[HSE06 hybrid DFT] ZnSrCl4 (001) (I4_1/a), 10.7 Å film: electron affinity (EA) = 2.7 eV
[DFT (PBEsol)] Cd2PbSTe2 (11-20) (P3m1), 4.7 Å film: VBM depth below vacuum = 5.4 eV
[mBEEF] Mn6FePt (P4/mmm), Os substituting for Fe, 1 in 4 (remark: doubtful): average DOS within approximately ±0.4 eV of the Fermi level = 0.974 states/eV per atom, spin polarization near the Fermi level = -8.85 %, total spin moment ms of the cell = 44.59 μB, largest atomic spin magnetic moment = 3.111 μB
[HISS] PdRhO2 (10-10) (R-3m), 4.4 Å film: workfunction = 6.5 eV
[SevenNet-l3i5 (machine-learned potential)] CuBa2N2 (100) (I4/mmm), 8.0 Å film: surface energy per unit area = 0.5 J/m^2
[DFT (PBEsol)] Ta2Hf2C3N (Pmmm), neutral C interstitial (C_i), 32-atom cell, from the pure elements: formation enthalpy = 4.1 eV
[r2SCAN+rVV10] Zr2Ti2CrN5 (R3m), neutral Ti vacancy (site 1 of 2), 40-atom cell, from the pure elements: formation enthalpy = 3.7 eV
[DFT (PBEsol)] Ga4In3P5As2 (Cm), neutral F interstitial defect (F_i), 42-atom cell (remark: doubtful: it relaxed to a cell whose proportions differ from the given one's by over 8%): total spin moment ms of the cell = 0.227 μB, largest atomic spin magnetic moment = 0.028 μB
[HISS] Sn3TiSAsSe6 (Cm), far pair (remark: doubtful: it includes the strain energy of another functional's geometry): pair binding energy (negative = bound) = 0.217 eV
[HSE06 hybrid DFT] ZnAg2Sc (P4mm): average DOS within approximately ±0.2 eV of the Fermi level = 0.474 states/eV per atom, average band velocity magnitude at EF = 5.194 10⁵ m/s
[r2SCAN meta-GGA] FeK2O6I (Fm-3m), neutral O monovacancy (V_O), 40-atom cell (remark: not the ground state): total spin moment ms of the cell = 20 μB, largest atomic spin magnetic moment = 4.028 μB
[r2SCAN meta-GGA] Sn2InMg7 (I4/mmm): enthalpy of formation = -0.2 eV/atom
[r2SCAN meta-GGA] HfZr4TiN6 (P4mm), C substituting for N (site 6 of 6), 1 in 24: lattice parameter a = 3.207 Å, c-axis lattice parameter = 13.61 Å, mean distance between the dopant and its 6 nearest neighbours = 2.244 Å, volume change per atom = 0.332 %
[HSEsol+SOC] W2Nb2S5Se3 (Cm), neutral S monovacancy (V_S) (site 5 of 5), 24-atom cell (remark: doubtful: the average over energy may be far from the value at the Fermi level itself, and can even change the other way): average DOS within approximately ±0.4 eV of the Fermi level = 0.152 states/eV per atom
[MACE-MPA-0 (machine-learned potential)] Ge5S2Se2Te (Cm) (remark: doubtful: it relaxed to a cell whose proportions differ from the given one's by over 8%): Voigt–Reuss–Hill shear modulus = 13.19 GPa, VRH-averaged elastic modulus E = 33.48 GPa, Poisson's ratio (Hill) = 0.269, polycrystalline longitudinal elastic wave velocity vl = 2.923 km s⁻¹, vt (polycrystal) = 1.643 km s⁻¹, Debye temperature from elastic constants = 188.1 K
[DFT (PBEsol)] Sr2Ag6Sn (P-3m1): enthalpy of formation = -0.2 eV/atom
[r2SCAN meta-GGA] Cu5Pd6V (010) (Cmmm), 11.7 Å film: mean nearest-neighbour (NN) spacing = 2.568 Å, slab thickness between the outermost nuclei = 9.855 Å, shortest interatomic distance = 2.525 Å
[HSE06 hybrid DFT] NaLi2Ba3SbBi2 (Amm2): enthalpy of formation = -1.0 eV/atom
[HSE06 hybrid DFT] Al2S2Se (I41md): calculated electronic band gap = 3.9 eV
[MACE-MPA-0 (machine-learned potential)] VTi3S8 (Immm): maximum phonon frequency at Γ (simulation cell) = 363.6 cm^-1
[r2SCAN meta-GGA] Ni2PtMo (Pnma), neutral Ni monovacancy (V_Ni) (site 1 of 2), 32-atom cell, from the pure elements: formation enthalpy = 1.4 eV
[DFT-LDA] Ba3CaNi (R-3m), Zn substituting for Ni, 1 in 7 (remark: doubtful: it includes the strain energy of another functional's geometry): substitution energy E_sub = 0.1 eV
[SG4] TaNaBr6 (C2/m), two-dimensional (2D) nanosheet, 2 layers: calculated electronic band gap = 2.0 eV
[r2SCAN meta-GGA] NbInO4 (P2/c), Cd substitutional on In (Cd_In), 1 in 4: substitution energy E_sub = 3.4 eV